ordered W0.5Mo0.5Se1.5Te0.5, free-standing 2D crystal, uniaxially strained by +1.5% along a shortest lattice vector | DFT-PBEsol | lattice parameter along the a axis 3.371 angstrom | b-axis length 5.729 angstrom | mean nearest-neighbour distance 2.547 angstrom | geometric thickness (center to center of the outermost atoms) 3.530 angstrom | shortest center-to-vertex distance in the Mo coordination polyhedron 2.513 angstrom | largest Mo–ligand distance in the first coordination shell 2.696 angstrom
CuIn4GaS8 (No. 216) | DFT (LDA) | average volume per atom 20.5 Å^3/atom